Calculated properties

Compound, Space group, System, Theory, Remark, Result
CdSnAsP, "R3m, rhombohedral", at 600 kelvin, r2SCAN+rVV10, -, phonon frequency at 50% of cumulative κ_lat (grain size 100 nm) 45 1/cm; phonon frequency at 90% of cumulative κ_lat (grain size 100 nm) 97 1/cm
Rb₂LaNb₂O₇Cl, "P4/mmm, tetragonal", p-type carriers, r2SCAN + spin-orbit coupling, -, Seebeck coefficient at 600 K and a carrier concentration of 1e+18 cm⁻³ 811 μV/K; Seebeck coefficient at 600 K and a carrier concentration of 1e+19 cm⁻³ 612 μV/K; Seebeck coefficient at 600 K and a carrier concentration of 1e+20 cm⁻³ 414 μV/K; Seebeck coefficient at 600 K and a carrier concentration of 1e+21 cm⁻³ 216 μV/K
BeP₂ (beryllium phosphide), "P2₁/c, monoclinic", -, r2SCAN, -, highest polar longitudinal optical phonon frequency 665 1/cm
Sr2CrTaO6, Fm-3m, -, r2SCAN+U, has imaginary modes; without LO-TO splitting, highest-frequency Γ mode without LO–TO splitting 869 1/cm
B11 ZrAg, "P4/nmm, tetragonal", -, r2SCAN, -, temperature coefficient of resistivity at 300 K 0.36 % per K; 77 K resistivity 2.7 μΩ·cm; lowest 8 nm nanowire resistivity among the three axes at 300 K 30 μΩ·cm; current-weighted average electron MFP ⟨ℓ⟩ at 300 K 8.7 nm; Drude scattering time τ at 300 K 15 fs; electronic contribution to the thermal conductivity at 300 K (Wiedemann–Franz law) 46 W/m-K
AgBiS₂ (silver bismuth sulfide), "R3̄m, rhombohedral", -, r2SCAN + spin-orbit coupling, "The undoped crystal's own electrons and holes change the coefficient by 10 μV/K or more up to 10¹⁹ per cm³ at 600 K and up to 10²⁰ at 900 K, and the second set's often at heavier doping and lower temperature too. Those values hang on the gap, and on giving electrons and holes the same relaxation time. r2SCAN usually makes a gap too narrow. HSE06 gives these bands a gap of 0.67 eV", intrinsic carrier conc. (T = 300 K) 1.4e+16 cm⁻³; intrinsic carrier conc. (T = 600 K) 2e+18 cm⁻³; intrinsic carrier conc. (T = 900 K) 1.5e+19 cm⁻³
Li₂In₂GeS₆, "Cc, monoclinic", -, r2SCAN, -, highest polar longitudinal optical phonon frequency 440 1/cm
wurtzite GaSb, "P6₃mc, hexagonal", at 600 kelvin, r2SCAN+rVV10, -, 50% quantile of the κL-weighted phonon frequency distribution 42 1/cm; 90% quantile of the κL-weighted phonon frequency distribution 91 1/cm
Na₂HoMoO₄(PO₄), "Ibca, orthorhombic", -, r2SCAN, -, frequency of the highest phonon mode 1156 1/cm
La₃AgSiSe₇, "P6₃, hexagonal", -, r2SCAN, -, average phonon frequency of the Ag atoms 100 1/cm; average phonon frequency of the La atoms 100 1/cm; average phonon frequency of the Si atoms 364 1/cm; average phonon frequency of the Se atoms 138 1/cm
tetragonal CsAuI₃ perovskite, "I4/mmm, tetragonal", free carriers (electrons), r2SCAN + spin-orbit coupling, "The undoped crystal's own electrons and holes change the coefficient by 10 μV/K or more up to 10¹⁸ per cm³ at 600 K and up to 10¹⁹ at 900 K, and the second set's often at heavier doping and lower temperature too. Those values hang on the gap, and on giving electrons and holes the same relaxation time. r2SCAN usually makes a gap too narrow. HSE06 gives these bands a gap of 0.73 eV", largest ratio of power factor to scattering time at 300 K 18 ×10¹⁰ W/(m K² s); largest ratio of power factor to scattering time at 600 K 32 ×10¹⁰ W/(m K² s); largest ratio of power factor to scattering time at 900 K 44 ×10¹⁰ W/(m K² s)
LaGaIrO₆ (lanthanum gallium iridium oxide), "P3̄1c, trigonal", at 300 kelvin, r2SCAN, -, phonon frequency at 50% of cumulative κ_lat (grain size 100 nm) 63 1/cm; phonon frequency at 90% of cumulative κ_lat (grain size 100 nm) 192 1/cm
Na₂WTe₄O₁₂, "C2/c, monoclinic", at 300 kelvin, r2SCAN, -, 50% quantile of the κL-weighted phonon frequency distribution 37 1/cm; 90% quantile of the κL-weighted phonon frequency distribution 267 1/cm
AlB2-type TaB₂, "P6/mmm, hexagonal", -, r2SCAN, -, Ta RMS displacement per axis at 298 K 0.053 Å; B RMS displacement per axis at 298 K 0.059 Å
Hf₃AlN (hafnium aluminum nitride), "Cmcm, orthorhombic", -, r2SCAN, -, average linear thermal expansion coefficient at 1000 K 7.8 ppm/K; average linear thermal expansion coefficient at 1300 K 7.9 ppm/K
Ag₂ScGaS₄ (silver scandium gallium sulfide), "I4̄, tetragonal", -, r2SCAN, -, specific heat capacity at constant volume cV (T = 298 K) 0.397 kJ/(kg K)
Sr6Si2NF, Fm-3m, electrons, r2SCAN + spin-orbit coupling, "The undoped crystal's own electrons and holes change the coefficient by 10 μV/K or more up to 10¹⁹ per cm³ at 600 K and up to 10¹⁹ at 900 K, and the second set's often at heavier doping and lower temperature too. Those values, of which some even have their sign reversed, hang on the gap, and on giving electrons and holes the same relaxation time. r2SCAN usually makes a gap too narrow. HSE06 gives these bands a gap of 0.38 eV", Seebeck coefficient at 900 K and a carrier concentration of 1e+18 cm⁻³ 45 μV/K; Seebeck coefficient at 900 K and a carrier concentration of 1e+19 cm⁻³ -62 μV/K; Seebeck coefficient at 900 K and a carrier concentration of 1e+20 cm⁻³ -144 μV/K
Ac, Fm-3m, -, r2SCAN, -, mean on-site interatomic force constant (IFC) for Ac 30 N/m
Ba₂Ca(BO₃)₂, "R3̄m, rhombohedral", at 300 kelvin, r2SCAN, -, heat-carrier mean free path (median) 1.3 nm; median velocity of the phonons responsible for heat conduction 2.1 km s⁻¹; median relaxation time of heat-carrying phonons 0.56 ps
Ba2MgSnS5, Cmc21, -, r2SCAN+rVV10 and r2SCAN, -, mean polar LO phonon energy 29 meV
TbTaO4, C2/c, -, r2SCAN, -, Tb RMS displacement per axis at 0 K 0.030 Å; Ta RMS displacement per axis at 0 K 0.027 Å; O RMS displacement per axis at 0 K 0.054 Å
K₃Sn(HF₂)F₆, "C2/c, monoclinic", -, r2SCAN, -, wavenumber ν̃ of the most intense IR line 1551 1/cm; integrated intensity of the strongest infrared absorption band 3702 km/mol; total infrared absorption intensity 5896 km/mol; highest polar longitudinal optical phonon frequency 1698 1/cm
BiSb₃Te₆, "R3̄m, rhombohedral", free carriers (electrons), r2SCAN + spin-orbit coupling, "The undoped crystal's own electrons and holes change the coefficient by 10 μV/K or more up to 10¹⁹ per cm³ at 300 K, up to 10¹⁹ at 600 K and up to 10²⁰ at 900 K, and the second set's often at heavier doping and lower temperature too. Those values, of which some even have their sign reversed, hang on the gap, and on giving electrons and holes the same relaxation time. r2SCAN usually makes a gap too narrow. HSE06 gives these bands a gap of 0.14 eV", Seebeck coefficient at 300 K and a carrier concentration of 1e+18 cm⁻³ -57 μV/K; Seebeck coefficient at 300 K and a carrier concentration of 1e+19 cm⁻³ -190 μV/K; Seebeck coefficient at 300 K and a carrier concentration of 1e+20 cm⁻³ -57 μV/K
Cs₃AlTe₃ (cesium aluminum telluride), "P2₁/c, monoclinic", at 300 kelvin, r2SCAN+rVV10, -, force from third-order IFCs as % of that from second-order IFCs at classical thermal displacements 26; Γ_4ph as a percentage of Γ_total for heat-carrying phonons 20; 100 × κC/(κP + κC) 47